First-principles data

Rb2HgGeSe4 (I-42m) by DFT-PBEsol -> elastic stiffness c13 8.73 GPa, elastic stiffness c33 67.18 GPa, elastic stiffness c44 6.24 GPa, Poisson's ratio νH in the Hill approximation 0.301, isotropic aggregate VP 2.531 km/s, transverse sound velocity vt of the polycrystalline aggregate 1.349 km/s
WNi2Cu (P4/mmm) by DFT-PBEsol -> elastic stiffness c13 196.1 GPa, elastic stiffness c33 253.6 GPa, elastic stiffness c44 149.5 GPa, Poisson's ratio νH in the Hill approximation 0.319, isotropic aggregate VP 5.291 km/s, transverse sound velocity vt of the polycrystalline aggregate 2.728 km/s
Fe-Co-Pt compound FeCo2Pt (P4/mmm, no. 123) by DFT-PBEsol -> elastic stiffness c13 184.2 GPa, elastic stiffness c33 303.8 GPa, elastic stiffness c44 166.7 GPa, max. atomic spin moment ms 2.772 Bohr magnetons, Poisson's ratio νH in the Hill approximation 0.289
hafnium zirconium cobalt silicide (HfZrCoSi2) (I-4m2, no. 119) by DFT (r2SCAN) -> elastic stiffness c13 99.36 GPa, elastic stiffness c33 256.6 GPa, elastic stiffness c44 32.84 GPa, max. atomic spin moment ms 1.463 Bohr magnetons, Poisson's ratio νH in the Hill approximation 0.356, isotropic aggregate VP 5.134 km/s